Computed values

[harmonic transition-state theory on RPBE//rev-vdW-DF2] CFC(O)O(ads) → CC(O)O(ads) + F(ads) on the Ir(111) surface: log10 k_fwd (s⁻¹) at 200 °C = 7.1, log10 k_fwd (s⁻¹) at 300 °C = 8.2, log10 k_fwd (s⁻¹) at 400 °C = 8.9, lg(k_rev/s⁻¹) at 300 °C, site-normalised, unit coverages = 6.6
[harmonic transition-state theory on RPBE//rev-vdW-DF2] elementary step CHCHCHCHCHC* → CHCHCHC* + C2H2* on Al-terminated γ-phase TiAl(110): log10 k_fwd (s⁻¹) at 200 °C = 4.6, log10 k_fwd (s⁻¹) at 300 °C = 6.2, log10 k_fwd (s⁻¹) at 400 °C = 7.3, lg(k_rev/s⁻¹) at 300 °C, site-normalised, unit coverages = 0.9